DFT results

Crystal, Space group, Functional, Result
ordered CuIn₀.₅Al₀.₅Se₁.₅S₀.₅, P1, r2SCAN meta-GGA, theoretical density 5.04 g/cm³; signed distance to the hull of all other phases (positive above) 25 meV atom⁻¹; cohesive energy 3.73 eV per atom
CaHfS3, Pnma, r2SCAN meta-GGA, theoretical density 4.78 g/cm³; signed distance to the hull of all other phases (positive above) 30 meV atom⁻¹; cohesive energy 5.50 eV per atom
CaCu₃Ge₂, P6/mmm, r2SCAN meta-GGA, theoretical density 6.40 g/cm³; cohesive energy 3.76 eV per atom; density of states at the Fermi level 0.437 per eV per atom
Ti₄MoC₄N, R3̄m, r2SCAN+rVV10, theoretical density 5.82 g/cm³; signed distance to the hull of all other phases (positive above) 58 meV atom⁻¹; cohesive energy 7.17 eV per atom; density of states at the Fermi level 0.33 per eV per atom